elemental selenium (#148); r2SCAN+D3(BJ); energy relative to the P3221 structure: 24.71 meV/atom
CSiO4 (#82); MACE-MPA-0 (machine-learned potential); formation energy: -1.98 eV per atom
Sc3GaO6 (#146); LDA; mean electron effective mass: 1.67 electron masses
MgZnSeTe (Pmm2), +0.5% biaxial strain in the (001) plane; WC; mean electron effective mass: 0.13 electron masses
KSrCO3F (P-6m2), -1% biaxial strain in the (0001) plane; PBE (remark: doubtful); hole mass (harmonic mean over directions): 1.883 m_e
MoCoNiCu (#119); EAM (force field); volume: 12.3 Å³ per atom
NaPdCdGa2 (#129); PBEsol; volume: 20.6 Å³ per atom
LaLuAl2O6 (I-42m); PBE (remark: doubtful: it includes the strain energy of another functional's geometry); formation energy: -3.19 eV per atom